First-principles data

Crystal & Space group & System & Functional & Remark & Result \\
\hline
CaPd12 & P6/mmm & - & r2SCAN+SOC & - & density of electronic states g(E) within roughly 0.4 eV on either side of the Fermi level 1.292 states/eV per atom \\
CuInSnTe3Se & P1, triclinic & - & PET-MAD-S 1.6+D3(BJ) (machine-learned potential) & - & ΔE_mix vs. I-4 CuInSnTe4 and I-4 CuInSnSe4 6.389 meV atom⁻¹ \\
Y2Pt2Bi & P4/mbm, tetragonal & (100) facet, 11.8 Å film & HSE03+SOC & doubtful: it includes the strain energy of another functional's geometry & E_surf 1.2 J/m2 \\
Mg3ScZr2 & C2/m, monoclinic & hafnium atom occupying a zirconium lattice site (next to 3 Mg, 3 Sc and 6 Zr), 1 in 12 & r²SCAN & - & density of electronic states g(E) within roughly 0.4 eV on either side of the Fermi level 0.871 states/eV per atom \\